According to CHGNet 0.3.0 (machine-learned potential), TiVO4 (space group R-3m) has a volume per atom of 9.3 Å³ per atom. According to PET-MAD-S 1.6 (machine-learned potential), PbHfO2S (space group P4/mmm) has a volume per atom of 17.4 Å³ per atom. According to DFT-r2SCAN, Zr3VC4 (space group Pm-3m) (-2% biaxial strain in the (110) plane) has a volume per atom of 11.8 Å³ per atom. At the PET-OMat-S+D3(BJ) (machine-learned potential) level, In8TeSSe6 (space group R3m) (-3% biaxial strain in the (0001) plane) shows a volume per atom of 28.6 Å³ per atom.